Task: estimate the DFT (r2SCAN) result for an O atom (bonded to 3 In and 1 Zn; 3.09 Å from the defect) at an O vacancy (charge +2; the missing O was bonded to 4 In; nearest metals In at 2.1 Å, In at 2.2 Å, In at 2.5 Å, In at 2.7 Å and In at 3.0 Å) in In-Ga-Zn oxide (amorphous, 10:1:1 metal atomic ratio) (remark: such values missed their lab check; a learned potential made the glass; includes a lasting rearrangement of the glass).
Answer: oxygen-17 quadrupolar coupling C_Q 1.18 MHz and electric field gradient asymmetry parameter 0.65

Q: What does HSE06 on r2SCAN geometries give for ZnS in the cubic F-43m structure with 6.25% of the Zn atoms replaced by In (1.6×10²¹ cm⁻³) (neutral dopants arranged periodically, fixed undoped r2SCAN cell, without spin-orbit interaction) (remark: not checked against measurements)?
A: The M_tot per dopant is 1 Bohr magnetons, the on-site magnetic moment of indium is 0.34 Bohr magnetons and the spin moment on the atoms adjacent to In is 0.38 Bohr magnetons.

Task: estimate the PBEsol on HSE06 geometries result for Cr on Ga's site in zinc-blende GaAs in F-43m (charge -1, spin 2, about Cs symmetry, nucleus: As with 3 Ga at 2.41 to 2.43 Å and 1 Cr at 2.51 Å, 2.51 Å from the atom with the most spin).
Answer: arsenic-75 quadrupolar coupling constant CQ -84.6 MHz and Voronoi atomic spin population ρ 0.006 electrons

Q: What does DFT (r2SCAN) give for a lithium–nitrogen defect pair (Liᵢ–N(O)) in B4 zinc(II) oxide (charge 0, Cs symmetry, local vibrational mode: the 5th highest of 6, mostly of atoms other than the defect's N and Li, in a phonon gap) (remark: its lab check passed, but had no case like this)?
A: The harmonic isotopic shift on replacing ¹⁶O with ¹⁸O at a site 1.91 Å from the defect's Li is -15.5 cm-1.

Q: What does optB88-vdW//rev-vdW-DF2 give for MoO₂Cl₂(ads) on Mo₃Si(110) with Si termination and a precoverage of 8.9 Si/nm² (slab cell with a surface area of 1.35 nm²) (remark: the same calculation in rev-vdW-DF2 missed its lab check on clean surfaces; an adsorbed state may be short-lived; it may split as it lands)?
A: The shift in adsorption energy vs. the clean surface (positive if weaker) is 0.32 eV.

Task: estimate the PBE0-D3(BJ)//ωB97X-D3(BJ) result for an intermediate of the gas-phase abstraction RhCl3 + GeH3 → RhCl2 + GeH3Cl (doublet, with both the old and the new bonds) (remark: not checked against measurements; a ground state's spin is unsure).
Answer: 298 K enthalpy referenced to the isolated reactants -245.9 kJ/mol

Task: estimate the hybrid DFT (HSE06) result for a tantalum–lanthanum defect pair (TaZr–LaZr) in baddeleyite (zirconium dioxide) (charge +1, spin 1/2, about C1 symmetry, nucleus: O with 1 O at 2.09 Å, 1 Ta at 2.12 Å and 3 Zr at 2.22 to 2.71 Å, with the most spin) (remark: a lower, rearranged state exists).
Answer: p contribution to the site's PAW-sphere spin magnetisation 0.484 electrons

Q: What does HSE06 on r2SCAN+rVV10 geometries give for Mg-doped tetragonal (P42/nmc) Hf₀.₅Zr₀.₅O₂ with Mg on 6.25% of cation sites and compensating vacancies on 3.12% of O sites (epitaxial constraint: polar phase (111), biaxial strain -2%, orientation of lowest energy for this phase, 1 SQS, Hf₁₅Zr₁₅Mg₂O₆₂) (remark: not checked against measurements; the tetragonal cell is distorted, and is tetragonal only on average)?
A: The computed Eg (counting any defect levels) is 5.7 eV.

Q: What does DFT (PBEsol) give for Hf diffusion in bulk fcc Rh (remark: the same calculation in r2SCAN missed its lab check)?
A: The Q (formation + migration) is 3.87 eV.

Q: What does DFT (r2SCAN) give for titanium substituting for boron (TiB) in c-boron arsenide (spin state with total moment 1 μB for defect charge 0 and 2 μB for defect charge -1) (remark: such energies were too low in their lab check)?
A: The classical (Franck-Condon) emission energy for radiative electron capture at charge 0 is 0.30 eV, the Franck-Condon photoionization energy for electron release from charge -1 is 0.35 eV, the photon energy of vertical emission on hole capture at charge -1, if radiative is 1.02 eV and the optical ionization energy (vertical) for hole detrapping from charge 0 is 1.08 eV.

Q: What does HSE06-D3(BJ)//r2SCAN+rVV10 give for the reaction O-SiMe3* + Ti(OiPr)4 → O-Ti(OiPr)3* + SiMe3(OiPr) (inhibitor's displacement; following O-H* + SiMe3(NMe2) → O-SiMe3* + HNMe2; the grafted Si is bonded to one O of the surface) on α-cristobalite SiO₂(101) with 4.9 Q3 silanols (single Si-OH) per nm² (in-plane supercell area 1.63 nm²) (remark: not checked against measurements; a higher saddle may lie on the way; a lower path may exist)?
A: The barrier height referenced to the adsorbed state is 2.33 eV, the ETS − E(separated reactants) is 0.80 eV, the ΔE‡_rev (adsorbed products) is 1.68 eV and the overall energy barrier including desorption (largest rise from any state to a later one) is 2.33 eV.

Q: What does DFT (r2SCAN) give for an O atom (bonded to 3 Al at 1.74 to 1.79 Å; 4.7 Å into the amorphous Al2O3 from the electrode's outer plane) in a stack of TaN(001)/a-Al₂O₃/TaN(001) stack (remark: one small model of the interface; the stack has a lower, rebuilt form)?
A: The topological (Bader) charge of O in the ground state is -1.73 e and the on-site electron population difference, core-hole state minus ground state, in bands within ~1 eV of EF is 0.00.

Q: What does hybrid DFT (HSE06) give for interstitial H near the interface of Al2O3 on Al0.25Ga0.75N(0001) (5.0 Å into the Al0.25Ga0.75N from interface 2, the N face, (000-1), of Al0.25Ga0.75N against Al2O3, bonded to 1 N at charge +1, bonded to 2 Al + 1 Ga at charge -1) (remark: one site in one model; this method missed its lab check; includes rebonding)?
A: The mass-weighted structural difference between the equilibrium geometries in charge states +1 and -1 is 8.7 amu^½ Å.

Task: estimate the r2SCAN+rVV10 result for the etch step SOCl2(g) → Cl (on 2 Ga) + SOCl (on 1 Ga and 1 O) (SOCl2 breaking its S-Cl bond) on clean (010)-oriented β-Ga₂O₃ surface (A_cell = 1.37 nm²) (remark: the surface is metastable, as it has a lower form).
Answer: out-of-plane dipole change per cell with the reaction products still adsorbed (relative to the surface before reaction, positive outwards) 0.23 e Å

Q: What does DFT (PBEsol) give for cubic indium(III) arsenide in F-43m (uniaxial tension along [111] superimposed on a constant hydrostatic tensile stress of 2 GPa, other stress components relaxed, stress and strain relative to the hydrostatic state)?
A: The true stress at 1% tensile strain is 0.80 GPa, the true stress at 2.5% tensile strain is 2.02 GPa, the true stress at 5% tensile strain is 3.88 GPa, the true stress at 7.5% tensile strain is 5.51 GPa, the true stress at 10% tensile strain is 6.81 GPa and the true stress at 12.5% tensile strain is 7.67 GPa.

Q: What does ωB97M-V/SMD//B3LYP-D4 give for the aqueous cleavage of the Si-O bond of Si(CH3)(OH)2-OSiH3 (a cluster model of a low-k organosilicate) by water (2 further explicit waters, in pure water, associative path) (remark: this method missed its lab check; in ωB97M-V/SMD it lies below a neighboring minimum, so is no barrier from that side)?
A: The Gibbs free energy change from the isolated reactants to the second transition state (hydrogen transfer) at 25 °C is 110.1 kJ/mol.